Computed values

At the DFT-r2SCAN level, IKMoO6 (space group P2_1/c, monoclinic) shows a volume of 15.6 Å³ per atom.

At the DFT-r2SCAN level, K2NbO15Si6 (space group P-1, triclinic) shows an enthalpy of formation of -2.91 eV atom⁻¹.

At the DFT-HSE06 level, CuAlF6 (space group R-3) shows a theoretical Eg of 3.82 eV.

At the r²SCAN+rVV10 level, Ba2GeS5Y (space group Cmc2_1, orthorhombic) shows an average partial charge on barium by Bader partitioning of 1.49 e, an average partial charge on yttrium by Bader partitioning of 2.02 e, an average partial charge on germanium by Bader partitioning of 1.06 e and an average partial charge on sulfur by Bader partitioning of -1.21 e.

At the r²SCAN+rVV10 level, LiSc3Br8 (space group R-3m) shows an enthalpy of formation of -1.84 eV atom⁻¹.

According to DFT-r2SCAN, Ag2MnS4Si (space group I-42m, tetragonal) has an electron band mass of 0.48 m0.

According to DFT-HSE06, orthorhombic ErMnO3 (remark: 4f levels left out) has a theoretical smallest direct band-gap energy Eg,dir of 1.96 eV. In the lab, ErMnO3 (hexagonal, P63cm) shows a band gap of 1.6 eV (approximate value).

At the DFT-r2SCAN level, C18H6F18N2 (space group P-1, triclinic) shows a r2SCAN band gap without spin-orbit coupling of 3.29 eV.

At the DFT-r2SCAN level, Co4La (space group I4/mmm, tetragonal) shows a net spin moment of 1.33 μB/atom.

At the DFT-r2SCAN level, BiCa2Ge3Pt4 (space group P-4m2, tetragonal) shows a n(Pt 5d) per atom summed over filled states of 9.1, a centre of gravity of the occupied Pt 5d states with respect to the Fermi energy of -3.68 eV, a n(Ge 4s) per atom summed over filled states of 1.6, a centre of gravity of the occupied Ge 4s states with respect to the Fermi energy of -9.11 eV, a n(Ge 4p) per atom summed over filled states of 3.0 and a centre of gravity of the occupied Ge 4p states with respect to the Fermi energy of -3.90 eV.

At the DFT-r2SCAN level, As4Ni2Pt2Ti3 (space group Pm, monoclinic) shows a N(EF) with SOC of 0.26 per eV per atom.

According to r²SCAN shifted to the HSE06 gap, Be3Cd2F12Rb2 (space group P2_13, cubic) has a n(0) of 1.41, an electronic contribution to the dielectric constant of 1.98, a refractive index at 589 nm of 1.41, a V-number of 100, a direct-transition absorption onset at α = 1 × 10⁴ cm⁻¹ of 8.16 eV and a theoretical energy difference ΔE (absorption onset minus band gap) of 0.59 eV.

According to DFT-HSE06, BaCeCs2Se4 (space group P2/m, monoclinic) has a theoretical Eg of 1.57 eV.

According to DFT-r2SCAN, Li2Nb4O11 (space group C2/c, monoclinic) has an average partial charge on lithium by Bader partitioning of 0.92 e, an average partial charge on niobium by Bader partitioning of 2.91 e and an average partial charge on oxygen by Bader partitioning of -1.23 e.

According to DFT-r2SCAN, In7Ir2Y (space group I4/mmm, tetragonal) has a C_abs/V of a small sphere in water (400–700 nm) of 18 μm²/μm³ and a C_abs/V of a small sphere in water (700–1350 nm) of 6.6 μm²/μm³.

According to r²SCAN+rVV10 shifted to the HSE06 gap, K2BiNpS4 (space group P2/m) has a n(0) of 2.45, an electronic contribution to the dielectric constant of 6.00, a refractive index at 589 nm of 2.72, a double refraction at long wavelengths of 0.247, a birefringence at a wavelength of 589 nm of 0.461 and a direct-transition absorption onset at α = 1 × 10⁴ cm⁻¹ of 1.91 eV.

At the DFT-HSE06 level, SiBiP (space group P3m1) shows a theoretical Eg of 0.00 eV.

According to DFT-r2SCAN, NpCr2Si2 (space group I4/mmm) has a net spin moment of 0.71 μB/atom.

According to DFT-r2SCAN, La5Mg4Sn (space group P4/mmm, tetragonal) has an average QTAIM atomic volume of La of 31.1 Å3, an average QTAIM atomic volume of Mg of 30.2 Å3 and an average QTAIM atomic volume of Sn of 39.0 Å3.

According to DFT-r2SCAN, AuPdZn (space group I4mm, tetragonal) has an enthalpy of formation of -0.36 eV atom⁻¹.

At the r²SCAN+U level, V2O3F (space group Cmcm) shows an elastic constant C11 of 467 GPa, an elastic constant C12 of 60.7 GPa, an elastic constant C13 of 122 GPa, an elastic constant C22 of 119 GPa, an elastic constant C23 of 128 GPa and an elastic constant C33 of 370 GPa.

According to DFT-r2SCAN, Fe2HfSb (space group P63/mmc) has a N(EF) with SOC of 0.55 per eV per atom.

At the DFT-HSE06 level, CaO6SbSr2 (space group C2/m, monoclinic) shows a theoretical smallest direct band-gap energy Eg,dir of 0.35 eV.

According to DFT-HSE06, Ba2MnO6Ta (space group Pnma, orthorhombic) has a largest magnitude of the magnetisation integrated over one Mn-centred atomic sphere of 3.36 μ_B.

According to DFT-r2SCAN, Ag6BiIn (space group Pmm2, orthorhombic) has a n(Bi 6s) per atom summed over filled states of 1.9, a centre of gravity of the occupied Bi 6s states with respect to the Fermi energy of -11.12 eV, a n(Bi 6p) per atom summed over filled states of 3.7 and a centre of gravity of the occupied Bi 6p states with respect to the Fermi energy of -3.35 eV.

At the DFT-r2SCAN level, Ag2Ge4HfNb (space group P4mm, tetragonal) shows a DOS(EF) of 0.24 per eV per atom.

According to r²SCAN+rVV10, K3NbTe4 (space group I-43m, cubic) has a n(Te 5p) per atom summed over filled states of 4.7 and a normalized first moment of the occupied Te 5p projected density of states about the VBM of -1.48 eV.

At the r²SCAN+rVV10 level, AgGaLa2Se5 (space group Cmc2_1, orthorhombic) shows a hole effective mass along the c axis of 1.0 m0, a hole effective mass along the a axis of 1.5 m0 and an effective mass of holes in the b direction of 4.8 m0.

At the DFT-r2SCAN level, Rh2Y2Zn (space group C2/c, monoclinic) shows a real dielectric function ε1(633 nm) of 2.7 and an imaginary permittivity ε″ at 633 nm of 20.

At the DFT-r2SCAN level, B2CaIrRu (space group I-4m2, tetragonal) shows an interband contribution to ε2 at 3 eV of 6.8 and an interband contribution to ε2 at 5 eV of 7.7.

At the DFT-r2SCAN level, LaO11Sr2Ta3 (space group Immm, orthorhombic) shows a shear modulus of 72.9 GPa, an E-modulus of 185 GPa, a Poisson's ratio σ of 0.27, a ρ of 7.04 g/cc, a bulk modulus (K) of 124 GPa and an A^U of 1.1.

At the DFT-r2SCAN level, CuF9Hg2Rb3 (space group C2/m, monoclinic) shows an enthalpy of formation of -2.23 eV atom⁻¹.